Calculated properties

Q: What does r2SCAN ΔSCF on r2SCAN+rVV10 geometries give for a surface Ru atom (bonded to 9 Ru, and to O of the adsorbate; level with the adsorbate-free surface's top heavy atom) beside reacted WOCl4 (split into Cl3OW (on Ru) and Cl (on Ru)) on bare Ru(0001) (coverage 0.99 per nm²) (remark: its lab check passed, but had no case like this; other products may be lower)?
A: The core-level Ru 3d5/2 binding energy (from the Fermi level, calibrated to one measured line) is 279.92 eV, the core-level Ru 3d5/2 binding-energy shift (relative to the substrate's own line) is -0.07 eV, the initial-state part of the Ru 3d5/2 shift (relative to the substrate's own line) is -0.03 eV and the final-state (screening) part of the Ru 3d5/2 shift (relative to the substrate's own line) is -0.04 eV.